[PBEsol on HSE06 geometries] diamond cubic Si [Fd-3m], Zn_{i}, charge +1, spin 1/2, about Td symmetry, nucleus: Si with 4 Si at 2.36 to 2.42 Å and 1 Zn at 2.76 Å, 2.76 Å from the atom with the most spin, mean of 6 alike (remark: probably depends on the cell's size; the isotropic part lacks core polarization): isotropic HFCC of ²⁹Si = -25.0 MHz, anisotropic part b of the silicon-29 hyperfine interaction (where A∥ = a + 2b) = -0.66 MHz